Within r²SCAN, As substituting for Si (site 2 of 3) in MoNi2Si3 (R3m) (1 in 12) is found to have a lattice parameter a of 3.747 Å, a unit-cell parameter c of 20.41 Å, an average distance from the dopant site to its 4 nearest neighbors of 2.286 Å and a volumetric strain based on volume per atom of 1.272 %. Within HSE06, a neutral Ru antisite on the Cu site (Ru_Cu) (4-fold site) in RuCu₂O₅ (C2/m) (calculated in a cell of 32 atoms) is found to have a D(E) averaged from about 0.4 eV below to about 0.4 eV above EF of 0.307 states/eV per atom.